DFT results

## Be (P63/mmc), +0.8% biaxial strain in the (0001) plane
AM05 results
remark: doubtful
softest optical mode frequency at q = 0 (negative if unstable): 493.9 1/cm

## Nb2O5 (niobium(V) oxide) (No. 10)
optB88-vdW results
structural energy difference relative to the Pmmn form: 19.98 meV per atom